compound  symmetry  system  theory  remark  result
gaseous CClBr  -  name: bromochloromethylene  G0W0@ωB97X-D3(BJ)//ωB97X-D3(BJ)  -  binding energy of occupied level 1, counted from the highest, with levels of like energy grouped 9.9 eV; binding energy of occupied level 2, counted from the highest, with levels of like energy grouped 11.4 eV; binding energy of occupied level 3, counted from the highest, with levels of like energy grouped 11.8 eV; binding energy of occupied level 4, counted from the highest, with levels of like energy grouped 14.1 eV; binding energy of occupied level 5, counted from the highest, with levels of like energy grouped 15.3 eV; binding energy of occupied level 6, counted from the highest, with levels of like energy grouped 19.6 eV
4H-SiC  P63mc  Cl on C's site next to vanadium (V, which isn't a vacancy) on Si's site, on the quasi-cubic site of C and the quasi-cubic site of Si, net spin 3 μB at charge +1 and 2 μB at charge 0  HISS  the spin is unsure; a lower electronic state was found; such values missed their lab check  reorganisation energy λ for q = +1, starting at the q = 0 equilibrium geometry 0.59 eV; Huang–Rhys factor S for relaxation in charge state +1 from the geometry of charge state 0 9.7; effective phonon frequency ħΩ for charge state +1 in the +1/0 configuration coordinate diagram 56 meV; reorganisation energy λ for q = 0, starting at the q = +1 equilibrium geometry 0.38 eV; Huang–Rhys factor S for relaxation in charge state 0 from the geometry of charge state +1 6.0; effective phonon frequency ħΩ for charge state 0 in the +1/0 configuration coordinate diagram 55 meV
Cd single atom on pristine 1T-phase PtS₂ monolayer, free-standing  -  -  RPBE on r2SCAN+rVV10 geometries  the same calculation in r2SCAN+rVV10 missed its lab check; may not be converged; the highest hop lies on one face, not in the crossing  saddle-point energy for passing through, measured from the free-atom limit 3.22 eV
AlN in the NaCl (B1) structure containing 12.5% beryllium and 12.5% germanium on the metal sites  -  cell and ions relaxed to zero stress, single Al₃₆Be₆Ge₆N₄₈ SQS cell  LDA  the same calculation in r2SCAN+rVV10 missed its lab check  total energy relative to the wurtzite structure 331.5 meV per formula unit
freestanding anatase-phase (I41/amd) TiO₂ nanosheet with (101) faces and 6 cation layers  -  2×1 supercell, non-passivated, 1 Sr_Ti and 1 V_O in each 39 Å² cell, dopants placed in the interior (middle) layers  one-shot HSE06 on r2SCAN+rVV10 orbitals and geometries  not checked against measurements; one-shot gaps come out too wide in this compound; the k-mesh can miss a band edge  electron affinity of the surface with the higher vacuum level 4.49 eV; electron affinity (EA) on the lower-vacuum-level side 4.07 eV; calculated electronic band gap (counting any surface states) 3.95 eV
α-quartz SiO2  P3221  B on Si's site next to S on O's site, charge 0, spin 1/2, about C1 symmetry, nucleus: Si with 3 O at 1.61 Å and 1 S at 2.09 Å, 2.09 Å from the atom with the most spin  PBEsol on HSE06 geometries  -  net unpaired spin inside the atomic Voronoi polyhedron 0.009 electrons
CH4 adsorbed on fluorinated bixbyite In2O3(111), with 10.1 F per nm²  -  coverage 0.56 per nm², intact  r2SCAN+rVV10  one of several forms of this termination  closest-contact distance between adsorbate H and surface In atoms not bonded to each other 2.54 angstrom; largest adsorption-induced change in C-H bond length 0.009 angstrom
the reaction TiCl4* → TiCl3* + Cl* on Al-terminated γ-TiAl(110) precovered with 6.6 C2H5 per nm²  -  1.37 nm² cell  harmonic transition-state theory on optB88-vdW//rev-vdW-DF2  the same calculation in rev-vdW-DF2 missed its lab check on clean surfaces' barriers; the saddle has no imaginary mode on a rigid slab; the surface itself rearranges; the layer rearranges into a higher form than its reference, and a lower one may exist; may include a further rebuilding of the surface; may be too fast, as any rise to the separated fragments isn't counted  decadic logarithm of the reactive sticking coefficient at 300 °C in the absence of blocking by the layer -12.5
gaseous SiMe3(iPr)  -  name: isopropyltrimethylsilane  binary-encounter-Bethe (BEB) theory on Hartree-Fock orbitals with an ωB97M-V threshold  this method missed its lab check  maximum total electron-impact ionization cross section 20.1 Å²
clean monoclinic HfO₂(1̄11) surface  -  C atom (bonded to 3 H and N; one of 4 alike) of intact adsorbed Hf(NEtMe)4, adsorption density 0.76 nm⁻²  r2SCAN ΔSCF on r2SCAN+rVV10 geometries  not checked against measurements  C 1s CLS referenced to C bonded to 3 H and N in free Hf(NMeEt)4, average of 4 like atoms -0.69 eV; initial-state part of the C 1s shift relative to C bonded to 3 H and N in gaseous Hf(NEtMe)4, a mean over 4 such atoms 0.45 eV; final-state (screening) contribution to the C 1s core-level shift relative to C bonded to 3 H and N in gaseous Hf(NEtMe)4, a mean over 4 such atoms -1.14 eV
t-ZrO₂ (101) slab in vacuum (P42/nmc, 6 cation layers)  -  indexed on a 3.6 × 3.6 × 5.2 Å cell, with 2 H2O taken up on each face, doped with 1 Ti for Zr per 45 Å² cell, dopants in the second cation layer  LDA on r2SCAN+rVV10 geometries  the same calculation in r2SCAN+rVV10 missed its lab check  segregation energy ΔE_seg with respect to the slab's middle layers (negative values favour segregation) -0.577 eV per Ti
amorphous In-Zn mixed oxide with a molar In-to-Zn ratio of 1:2  -  O atom (bonded to 1 In and 3 Zn; 2.73 Å from the defect) at interstitial H (charge -1; as a hydroxyl; nearest metals Zn at 2.4 Å, In at 2.5 Å, Zn at 2.6 Å, In at 2.7 Å and Zn at 2.7 Å)  r2SCAN  not checked against measurements; a learned potential made the glass; it may ionize in a larger cell; metals trap two of the electrons, and in HSE06 such forms are almost never as stable as charge +1; without the cell's charged background, about 0.2 eV higher per unit of positive charge; with the core hole its sign may differ  initial-state contribution to the O 1s binding energy shift from the average over O atoms in the defect-free film -0.13 eV; defect-induced initial-state shift in the O 1s binding energy of the same atom -0.20 eV